Simulation summary

[HSE06] Sn_Ga + H near the interface of amorphous Al2O3 on amorphous InGaZnO4, 0.6 Å into the amorphous InGaZnO4 from interface 1 (remark: one site in one model; one charge is only metastable; includes a wider rearrangement of the stack; this method missed its lab check): transition level above valence band of amorphous InGaZnO4 (+2/+1) = 3.83 eV
[r2SCAN] oxygen vacancy with incorporated hydrogen near the interface of amorphous SiO2 on amorphous InGaZnO4, model 2, 1.7 Å into the amorphous SiO2 from interface 1 (remark: one site in one model; one charge is only metastable; the passivant doesn't stay bonded at the defect; a nearby site is lower; a lower state of another sort isn't counted; includes a wider rearrangement of the stack; its depth differs with its charge; the same calculation in HSE06 missed its lab check): transition level above valence band of amorphous InGaZnO4 (+1/-1) = 1.59 eV
[TASK] interstitial O near the interface of amorphous HfO2 on amorphous InGaZnO4, 1.8 Å into the amorphous HfO2 from interface 1, bonded to 3 Hf at charge +2, bonded to 1 Ga + 2 Hf + 1 In at charge -2 (remark: one site in one model; a metastable level in HSE06; the defect moves or rebonds away from this site; its depth differs with its charge; the same calculation in HSE06 missed its lab check): transition level above valence band of amorphous InGaZnO4 (-1/-2) = 0.30 eV